Calculated properties

| Formula | Space group | Case | Functional | Remark | Result | experiment |
|---|---|---|---|---|---|---|
| Ir2V3Zr3 | No. 25 | - | DFT (r2SCAN) | - | formation energy from the elements -0.3 eV atom⁻¹ | - |
| B3 beryllium telluride | - | - | mBJ | - | average electron effective mass 0.40 m0 | - |
| Bi3NiPt | No. 11 | - | HISS+SOC | - | electronic DOS in a window of about ±0.2 eV centered on the Fermi energy 0.401 states/eV per atom | - |
| Zr2PtRu3Si4 | P-4m2 | - | DFT (r2SCAN) | - | ρ 8.405 g/cm^3; average nearest-neighbour interatomic distance 2.476 Å; cell parameter a 4.033 Å; lattice parameter c 9.633 Å; mean first-shell distance at the Ru site 2.361 Å | - |
| Cu2O4Zn | No. 88 | +2.4% biaxial strain in the (001) plane | DFT-PBEsol | - | energy difference ΔE with respect to the unstrained lattice 7.614 meV per atom; mean in-plane normal stress in the tension-positive convention 4.969 GPa | - |
| CoNi | R-3m | - | DFT (r2SCAN) | - | net magnetization 1.3 μB per atom | Co0.5Ni0.5 (alloy, Fm-3m): saturation moment per atom 1.14 μB |
| Hg3Mg2Te5 | No. 119 | +1.6% biaxial strain in the (001) plane | WC | - | calculated direct band gap 0.416 eV | - |
| AgCuGa2Te3Se | Pc | - | hybrid DFT (HSE06) | - | calculated energy gap 0.3 eV | - |
| NiPt2Zn | No. 47 | spins alternating (100) planes | DFT-PBEsol | - | volume 13 A^3/atom | - |
| Al3As4In2Sb | No. 44 | - | TASK | - | average electron effective mass 0.13 m0 | - |
| C6H10Cl4N4Pt | No. 2 | at 2 GPa | HISS | - | calculated energy gap 4.7 eV | - |
| NiO4Sr3 | No. 221 | on the lattice of Sr3PbO4 | PBEsol+SOC | - | net magnetization 0.2 μB per atom | - |
| C8H5ClN4 | No. 2 | - | PET-OMat-S+D3(BJ) (machine-learned potential) | - | formation energy from the elements 0.0 eV atom⁻¹ | - |
| Co3Zn | No. 44 | - | MACE-MPA-0 (machine-learned potential) | - | compression modulus 173 GPa | - |
| silicon disulfide | No. 205 | - | DFT (LDA) | - | formation energy from the elements -0.4 eV atom⁻¹ | SiS2 (Ibam): formation enthalpy -250.6 kJ/mol (298 K) |
| Al2Ir2La | No. 139 | - | SOGGA | - | volume 18 A^3/atom | - |
| magnesium germanium nitride | No. 166 | - | DFT-PBEsol | - | orientationally averaged effective hole mass (harmonic average) 0.694 m0; Hill-averaged shear modulus G_H 152.8 GPa; modulus of elasticity (Hill average) 364.5 GPa; single-crystal elastic constant C11 454.2 GPa; single-crystal elastic constant C12 113.6 GPa | - |
| O4Rb4Ru | No. 12 | - | hybrid DFT (HSE06) | - | formation energy from the elements -1.2 eV atom⁻¹ | - |
| beryllium diphosphide | No. 14 | - | GLLB-SC | doubtful | average electron effective mass 0.47 m0 | - |
| Cd3Se4TeZn2 | No. 44 | - | SevenNet-l3i5+D3(BJ) (machine-learned potential) | - | volume 27 A^3/atom | - |
| Al3Mn4 | No. 139 | - | DFT (r2SCAN) | - | electronic DOS in a window of about ±0.2 eV centered on the Fermi energy 0.778 states/eV per atom | - |
| tetragonal Ru2Si3 | P-4c2 | - | DFT (r2SCAN) | - | formation energy from the elements -0.6 eV atom⁻¹ | - |
| Al5Co6Ga | No. 65 | +1% biaxial strain in the (001) plane, other dimensions held | HISS | - | electronic DOS in a window of about ±0.4 eV centered on the Fermi energy 0.247 states/eV per atom | - |
| ScInB2O6 | R-3 | - | DFT-PBEsol | - | formation energy from the elements -2.6 eV atom⁻¹ | - |